KCa(CO₃)₂ (C2/c, #15)
functional: r2SCAN
ρλ product along the least favorable axis: 253 ×10⁻¹⁶ Ω m²
transport spin polarization P_t: -100 %